Computed values

Crystal; Symmetry; System; Theory; Remark; Result
HF/H₃O⁺-mediated cleavage of the Ge–N bond in aqueous solution (oxidised germanium nitride surface modelled as a Ge(OH)₃-NH₂ cluster); -; reactants plus 3 explicit H2O, preformed etchant complex conc. 1 M, associative mechanism; r2SCAN-D4/SMD//B3LYP-D4; this method missed its lab check; "Gibbs energy barrier at 25 °C (largest rise from the reactants or any minimum reached first) 57.7 kJ/mol; log10 of the Eyring rate per bond in s⁻¹ (25 °C, 1 mol/L of preassociated etchant) 2.7"
free-standing (001) slab of polar orthorhombic (Pca21) Hf₀.₅Zr₀.₅O₂ with 6 cation layers; -; polar axis along [001], Hf and Zr ordered in alternate layers, 1×2 supercell, F⁻ adsorbates (positive face) paired with substitutional F_O (negative face), 1 of each per 53 Å²; r2SCAN+rVV10; not checked against measurements; "mean bond length in cation layer 1 (counted from the polarization's positive face) 2.066 Å; mean bond length in cation layer 2 (counted from the polarization's positive face) 2.137 Å; mean bond length in cation layer 3 (counted from the polarization's positive face) 2.127 Å; mean bond length in cation layer 4 (counted from the polarization's positive face) 2.134 Å; mean bond length in cation layer 5 (counted from the polarization's positive face) 2.150 Å; mean bond length in cation layer 6 (counted from the polarization's positive face) 2.068 Å"
*CH₃CNHCH₃ → *CH₃CNHCH₂ + *H on the Ni/Si-terminated NiSi(111) facet; -; -; optB88-vdW//rev-vdW-DF2; not checked against measurements; reaction energy (each species adsorbed separately) 0.03 eV
H-terminated Si(110); -; "reaction PH3(g) + H* → PH2* + H2(g) (exchange with a surface group; the two bonds swap partners) at a surface Si atom, 1.25 nm² slab cell"; rev-vdW-DF2//r2SCAN+rVV10; not checked against measurements; "adsorption energy before reaction (negative if bound) -0.15 eV; reaction energy (from the separated reactants to the separated products) -0.19 eV; reaction energy (from the separated reactants to the adsorbed products, before desorption) -0.23 eV; desorption energy of the gaseous product 0.04 eV"
an adlayer of CO on Si/Ti-terminated C54-TiSi2(131) (axes a < b < c); -; 1.11 nm² cell; rev-vdW-DF2; -; "work function (12.7 per nm²) 6.23 eV; mean Bader charge per adsorbate (12.7 per nm²) -0.48 e"
amorphous mixed oxide of indium, gallium and zinc in the atomic proportions 1:1:2; -; "Zn atom (bonded to 4 O; 2.87 Å from the defect) at interstitial H (charge -1; as H on metal; nearest metals Zn at 1.7 Å, Zn at 1.8 Å, Ga at 2.2 Å, Zn at 2.9 Å and Zn at 3.1 Å)"; HSE06 on r2SCAN geometries; "such values missed their lab check; a learned potential made the glass; usually not the lowest form at this charge; includes a lasting rearrangement of the glass; the sign means little, as η is near 1"; quadrupole coupling C_Q of ⁶⁷Zn -22.6 MHz
4H-SiC(0001), with one H on each top Si atom; -; reaction Si-H* + MoO2Cl2 → Si-MoO2Cl* + HCl (ligand exchange on a hydrogen-ended surface), 0.98 nm² cell; ωB97M-V//r2SCAN+rVV10; "not checked against measurements; a spin crossing wasn't calculated; on the hexagonally stacked one of this polytype's two terraces; the saddle covers only part of the step"; "activation barrier (from the adsorbed state) 1.16 eV; transition-state energy (relative to the separated reactants) 0.85 eV"
Zn on Sn's site in free-standing monolayer SnSe (puckered); -; -; dielectric-dependent range-separated hybrid r2SCAN; "the defect holds the carrier little better than the perfect sheet does; one charge is never the lowest in HSE06 (negative U); such values missed their lab check"; "transition level above valence band (0/-1) 1.90 eV; transition level below conduction band (0/-1) 0.29 eV; transition level relative to the vacuum level (0/-1) -3.19 eV"
a-InGaZnO₄ at a low density of 4.75 g/cm³; -; "O atom (of a hydroxyl; neighbours Ga at 1.83 Å (which has 4 O), Zn at 2.01 Å (4 O); H at 0.975 Å; 0.97 Å from the defect) at interstitial H (charge -1; as a hydroxyl; nearest metals Ga at 2.3 Å, Zn at 2.4 Å, In at 2.6 Å, Zn at 2.9 Å and In at 3.0 Å)"; HSE06 ΔSCF on r2SCAN geometries; "a learned potential made the glass; metals trap two of the electrons, and in HSE06 such forms are almost never as stable as charge +1; without the cell's charged background, about 0.2 eV higher per unit of positive charge"; core-level O 1s binding-energy shift (relative to its element's mean in the defect-free film) 1.32 eV
excess Ru atom in non-crystalline In₂O₃; -; in the 0 charge state, mean over the most stable site of each cell; HSE06 on r2SCAN geometries; "not checked against measurements; a learned potential made the glass; charge or spin leaves the guest in some cells; an electronic state is unsure"; solution energy (against a free Ru atom) -4.57 eV
zinc blende ZnS; F4̄3m; Sn substituting for Zn (Sn_Zn), total magnetization (μB): 1 for q = +1, 0 for q = 0; DD-r2SCAN; -; "transition level above valence band (+1/0) 2.10 eV; transition level below conduction band (+1/0) 1.84 eV"
(Zn, Ti)-codoped w-AlN with Zn on 4.17% and Ti on 4.17% of cation sites; -; zero pressure, one Al₄₄Zn₂Ti₂N₄₈ SQS; PBEsol; -; "static permittivity perpendicular to c (at fixed strain) 8.75; static permittivity along c (at fixed strain) 10.63"
an intermediate of the gas-phase ligand exchange Cu(Me-amd) + AlCl3 → CuCl + Al(Me-amd)Cl2; -; "singlet, with both the old and the new bonds; Me-amd: N,N'-dimethylacetamidinate"; ωB97X-D3(BJ); -; "Al-N distance (bond that the reaction forms) 1.88 Å; Al-N Mayer bond order (bond that the reaction forms) 0.83"
NiSi₂; Fm3̄m; off-center Cl on the Si site; PBEsol; "not checked against measurements; the real crystal may never be dilute in its defects"; "formation energy relative to that of Cl's most stable site (extreme Ni-rich limit, where a native defect costs no energy) 0.00 eV; formation energy relative to that of Cl's most stable site (extreme Si-rich limit, where a native defect costs no energy) 0.06 eV; formation energy relative to that of Cl's most stable site (chemical potentials midway between their two extremes) 0.00 eV"
AlN (wurtzite), Nd content 25% of cation sites; -; stress-free, one Al₃₆Nd₁₂N₄₈ SQS, homogeneous ferroelectric reversal along the path through the layered-hexagonal nonpolar reference; LDA; "the same calculation in r2SCAN+rVV10 missed its lab check; real films switch at far lower fields"; "intrinsic coercive field from the path's steepest slope (forward) 39.1 MV/cm; intrinsic coercive field from the path's steepest slope (backward) 35.6 MV/cm"
the gas-phase dissociative electron attachment e⁻ + dmae → (CH3)2NCH2CHO + H⁻; -; parent molecule: 2-dimethylaminoethoxyl radical; ωB97M-V//ωB97X-D3(BJ); not checked against measurements; thermochemical threshold energy at 0 K 0.01 eV
one Ta adatom on free-standing monolayer h-BN with a tetravacancy (one N and its three neighbours removed) with O substituted at all 6 rim sites; -; landing site, 68 atoms in the sheet supercell; r2SCAN+rVV10; -; "highest filled level relative to the vacuum (on the atom's side) -3.74 eV; lowest empty level relative to the vacuum (on the atom's side) -2.38 eV"
cleavage of surface-bound acetylacetonate into adsorbed CH₃C(O)CHC(CH₂)O and one hydrogen adatom on the (101̄1) face of Ru; -; acac: acetylacetonate; r2SCAN+rVV10//rev-vdW-DF2; the same calculation in rev-vdW-DF2 missed its lab check; activation barrier from the adsorbed reactant 0.14 eV
polar orthorhombic HfO₂ (space group 29) with cation-site Be at 6.25% and compensating O vacancies on 3.12% of the O sublattice; -; fully relaxed, one Hf₃₀Be₂O₆₂ special quasirandom structure (SQS), single-domain, x_1 along the long axis and x_3 along P, with P referenced to fluorite; HSE06; not checked against measurements; "elastic constant C44 82 GPa; elastic constant C55 65 GPa; elastic constant C66 101 GPa"
amorphous In-Ga mixed oxide with a molar In-to-Ga ratio of 1:2; -; "Ga atom (bonded to 6 O; 3.97 Å from the defect) at interstitial H (charge -1; as H on metal; nearest metals In at 1.8 Å, Ga at 2.1 Å, Ga at 3.1 Å, Ga at 3.4 Å and Ga at 3.7 Å)"; r2SCAN; "not checked against measurements; a learned potential made the glass; usually not the lowest form at this charge; without the cell's charged background, about 0.2 eV higher per unit of positive charge; with the core hole its sign may differ"; "initial-state Ga 1s binding-energy shift (relative to its element's mean in the defect-free film) -0.79 eV; initial-state Ga 1s binding-energy shift (relative to the same atom without the defect) -0.21 eV"
As dangling bond (backed by one Al, one Ga and one In) near the interface of Al₂O₃ on As-terminated In₀.₅Ga₀.₅As(001); -; 1.0 Å into the In0.5Ga0.5As from interface 2, the lower As-terminated (001) face of In0.5Ga0.5As against Al2O3, total charge 0, reaction: As-H + HF → As-F + H2; r2SCAN; "one path at one site in one model; an end point may not be fully relaxed; not checked against measurements"; "energy of the final state relative to the neutral passivated site alone and HF in the gas 0.77 eV; reaction energy from separated reactants to separated products 0.30 eV"
acidic Si–O hydrolysis (cluster: Si(OSiH₃)(OH)F-OSiH₃, model for: SiO₂, etchant: aq. H₃O⁺); -; 3 additional explicit water molecules, 1 M etchant, associative mechanism; ωB97M-V/SMD//B3LYP-D4; "this method missed its lab check; probably too high, as the hydronium must stay beside the bond"; "gas-phase electronic part of the Gibbs energy barrier at 25 °C 52.3 kJ/mol; continuum solvation part of the Gibbs energy barrier at 25 °C -43.1 kJ/mol; zero-point part of the Gibbs energy barrier at 25 °C 8.2 kJ/mol; thermal enthalpy part of the Gibbs energy barrier at 25 °C -9.1 kJ/mol; entropic (-TΔS) part of the Gibbs energy barrier at 25 °C 74.8 kJ/mol"
gaseous Co(HCOO)(CO)3; -; -; ωB97X-D3(BJ); -; dipole moment 2.67 D
gas-phase reaction SbH2(OSiMe3) → SbH + SiMe3(OH); -; -; r2SCAN-D4//PBE0-D3(BJ); "not checked against measurements; the products need a change of spin"; activation enthalpy at 298 K (one step) 191.9 kJ/mol
the aqueous cleavage of the Si-N bond of Si(NH2)3-N(SiH3)2 (a cluster model of silicon nitride) by HO2⁻ (keeping its O-O bond); -; 3 further explicit waters, etchant at 1 mol/L, associative path; PBE0-D3(BJ)/SMD//B3LYP-D4; "this method missed its lab check; the change with temperature is unreliable; ωB97M-V's Si-N barriers are far below those from measured etch rates"; log10 of the Eyring rate per bond in s⁻¹ (80 °C, 1 mol/L of etchant) 1.2
a-Al₂O₃-coated a-InGaZnO₄; -; "O atom (bonded to 3 Al at 1.80 to 1.98 Å; 4.7 Å from the defect's centre; 1.2 Å into the amorphous Al2O3 from the interface) at an O vacancy (charge +2; 2.0 Å into the amorphous Al2O3 from the interface) in a stack"; HSE06; "one small model of the interface; includes a wider rearrangement of the stack"; intrinsic-atomic-orbital (IAO) charge of O (ground state) -0.89 e
zinc blende InAs; -; Sn substituting for As (Sn_As), charge state -1; r2SCAN; the host's gap nearly or wholly closes in this functional; stretching force constant between Sn and In (the 4 nearest In) 6.8 eV/Å²
bare Cu2O(111); -; ordered monolayer of the thiol C12H26S (R-SH → RS* + H*, R = dodecyl, H* on a surface anion), 3.23 molecules per nm², 1 per cell; r2SCAN+rVV10 on rev-vdW-DF2 geometries; "not checked against measurements; a non-stoichiometric surface may be more stable; includes a rearrangement of the surface"; reaction energy per molecule (from the uncoated surface and the gas, negative if favourable) -2.76 eV
reaction AlH(CF₃)(g) → Al(CF₃)(g) + H(g); -; -; ωB97M-V//ωB97X-D3(BJ); not checked against measurements; bond dissociation energy at 0 K 1.71 eV
excess Ir atom in non-crystalline HfO₂; -; in the 0 charge state, mean over the most stable site of each cell; PBEsol on r2SCAN geometries; "not checked against measurements; a learned potential made the glass; the glass settled further in some cells"; "solution energy (against bulk Ir) 3.71 eV; solution energy (against a free Ir atom) -4.67 eV"
dissociative ionization of gaseous SnF₃I into SnF₂I + F⁺ + 2 e⁻ by electron impact; -; -; ωB97M-V//ωB97X-D3(BJ); not checked against measurements; thermochemical threshold energy at 0 K 21.94 eV
amorphous In-Ga-Zn oxide (In:Ga:Zn = 2:2:1); -; O atom (bonded to 2 In, 1 Ga and 1 Zn at 1.87 to 2.61 Å), defect-free, quenched sample 8; HSE06 on r2SCAN geometries; "such values missed their lab check; a learned potential made the glass"; quadrupole coupling C_Q of ¹⁷O -2.89 MHz